Computed values

1. amorphous HfF4, ligand transfer F* + Si(CH3)4 → CH3* + SiF(CH3)3, which hands CH3 to a top Hf atom (originally bonded to 6 F), 1.39 nm² cell: r²SCAN+rVV10 (remark: one site of one small amorphous model) bond length of the newly formed C–Hf bond in the product state 2.17 angstrom